Computed values

| formula | system | method | remark | result |
|---|---|---|---|---|
| otherwise H-terminated Si(001)-(2×1) with rebonded SB steps | reaction SiH3Cl(g) → SiH3* + Cl* (dissociative adsorption) at the two atoms of the upper terrace's last dimer (bare Si and bare Si), 4.73 nm² cell | HSE06-D3(BJ)//r2SCAN+rVV10 with a CCSD(T) cluster correction | r2SCAN+rVV10 missed its lab check on barriers | E$_a$ (relative to the adsorbed state) 0.28 eV; ΔE‡ measured from the infinitely separated reactants 0.02 eV; backward reaction barrier 2.27 eV; effective energy barrier (largest climb from any state to any later state on the path) 0.28 eV |
| amorphous SiO$_2$ with 4.1 OH/nm² | reaction C2H5O* + H2 → EtOH + H* at a full inhibitor layer of ethanol (bound by EtOH + OH* → C2H5O* + H2O; 3.4 per nm²), 1.45 nm² cell | HSE06-D3(BJ)//r2SCAN+rVV10 | r2SCAN+rVV10 missed its lab check on layers' densities and losses; one patch of a glass that a learned potential made; the saddle covers only part of the step; the slab has a lower form | activation energy E$_a$ referenced to the adsorbed state 2.24 eV; transition-state level, with the zero of energy at the separated reactants 2.12 eV |